Calculated properties

orthorhombic ordered CdS0.5Te0.5 (100) surface [Pmn2_1], 8.7 Å film
functional: HSE06
mean distance to the nearest neighbour: 2.571 Å
distance between the film's outermost nuclei: 7.407 Å
shortest distance between two atoms: 2.476 Å

monoclinic Sn2Ge6Se7Te [Pm], neutral Te self-interstitial, 32-atom cell
functional: HSE06
computed widest gap near the Fermi level: 0.859 eV
computed gap between filled and empty levels: 0.859 eV

monoclinic Al3As2Sb [Pm], neutral As-site vacancy (site 1 of 4), 48-atom cell
functional: LDA
remark: doubtful
net spin moment of the cell: 0.498 μB
largest spin moment on one atom: 0.114 μB

hexagonal ScVB4 [P6/mmm]
functional: HSE12
density of states within about 0.2 eV of the Fermi level: 0.167 states/eV per atom